Calculated properties

Calculations on randomly distributed Rh vacancies in rhodium aluminide (RhAl) [Pm-3m, no. 221] (c = 11.8/100 per lattice site, or 24% relative to Rh sites only, static ions, directional average) with r2SCAN + Kubo-Greenwood on PBEsol geometries (remark: not checked against measurements) yield a residual (zero-temperature) resistivity of 103 micro-ohm cm and a ratio of residual resistivity ρ0 to defect content of 8.7 μΩ cm per % of sites.
With r2SCAN ΔSCF on r2SCAN+rVV10 geometries, we obtain for an S atom (bonded to 3 O and C) of intact adsorbed MeSO3H on a-Al2O3 (7.2 OH/nm²) (surface concentration Γ = 0.90 nm⁻²) (remark: its lab check passed, but had no case like this; one small patch, and a learned potential made the glass; the surface is metastable, as it has a lower form; at best metastable, as a reacted form is lower) a BE(S 2p3/2) relative to E_vac of the surface prior to adsorption (single-line experimental calibration) of 174.34 eV.
With ωB97M-V/C-PCM//B3LYP-D4, we obtain for the aqueous cleavage of the Si-O bond of Si(OH)2-O in the ring Si(OH)2O(Si(OH)2O)2 (a cluster model of strained SiO2) by HF2⁻ (3 further explicit waters, etchant at 1 mol/L, associative path) (remark: this method missed its lab check) a ΔG‡(25 °C, largest rise from reactants or any earlier minimum) of 48.4 kJ/mol and a common logarithm of the transition-state theory (TST) rate per bond per second in 1 molar etchant at 25 °C of 4.3.
With r2SCAN, we obtain for an O atom (bonded to 4 In; to 5 In without the defect; 2.65 Å from the defect) at an O vacancy holding two H (charge 0; as two H on metals; the missing O was bonded to 4 In; nearest metals In at 2.1 Å, In at 2.2 Å, In at 2.6 Å, In at 2.6 Å and In at 3.5 Å) in a-InGaO (In:Ga = 2:1) (remark: such values missed their lab check; a learned potential made the glass) a ¹⁷O quadrupole coupling constant (C_Q) of -1.75 MHz and an electric field gradient asymmetry parameter of 0.40.